compound & symmetry & system & method & result & measured \\
\hline
zinc-blende CdSe (1 1 0) & - & 6.5 Å film & DFT (r2SCAN) & mean nearest-neighbour (NN) spacing 2.608 Å; vertical distance between the film's topmost and bottommost nuclei 4.660 Å; smallest interatomic separation 2.589 Å & - \\
GaSe & P$\bar{6}$m2 & 2D sheet, 2 layers & LDA+SOC & electron affinity 4.34 eV & GaSe (phase not stated): electron affinity = 3.35 eV \\
Ga$_4$ScAlN$_6$ & Cm & - & MACE-MPA-0 (machine-learned potential) & E$_f$ -0.85 eV per atom & - \\
Ni$_3$In$_2$Sb$_2$ & C2/m & - & DFT (LDA) & mean density of states in a window of roughly ±0.2 eV centred on E$_F$ 0.412 states/eV per atom & - \\